According to DFT-HSE06, Br8PuZn2 (space group C2/m) has a computed min. direct gap of 1.08 eV.
At the r2SCAN+U level, CaGe2O7V (space group C2) shows a computed min. direct gap of 1.58 eV.
According to GW (G0W0 from r2SCAN), InGeO3 (space group P-31m) has a computed min. direct gap of 3.76 eV, a quasiparticle renormalization factor Z at the VBM of 0.78, a spectral weight of the quasiparticle peak at the CBM of 0.82, a computed electronic band gap E_g with SOC included of 3.52 eV and a computed minimum vertical band gap in the presence of SOC of 3.76 eV.
At the DFT-HSE06 level, Li2Mo3S4 (space group P1) shows a computed min. direct gap of 2.29 eV and a computed electronic band gap E_g with SOC included of 2.15 eV.
At the DFT-r2SCAN level, Gd2VO4(PO4) (space group I-4m2) shows a computed min. direct gap of 3.40 eV.
According to DFT-HSE06, W(BO3)2 (space group C2/m) has a computed min. direct gap of 2.97 eV, a computed electronic band gap E_g with SOC included of 2.93 eV and a computed minimum vertical band gap in the presence of SOC of 2.93 eV.
At the r2SCAN+U+rVV10 level, NaLi2MnBr6 (space group P1) shows a computed min. direct gap of 0.38 eV.
At the DFT-HSE06 level, Cr5O16P4 (space group P-1) shows a computed min. direct gap of 2.81 eV.
According to DFT-HSE06, NaBaCe2(CO3)4F (space group P63/mmc) has a computed min. direct gap of 4.64 eV.
At the DFT-HSE06 level, AgLaSeTe (space group P2_1/c) shows a computed min. direct gap of 1.21 eV, a computed electronic band gap E_g with SOC included of 1.00 eV and a computed minimum vertical band gap in the presence of SOC of 1.00 eV.
According to DFT-HSE06, MoO4Ta (space group Cmmm) has a computed min. direct gap of 1.57 eV.
At the DFT-HSE06 level, Na2CaP2S6·8H2O (space group C2/c) shows a computed min. direct gap of 4.48 eV and a computed electronic band gap E_g with SOC included of 4.48 eV.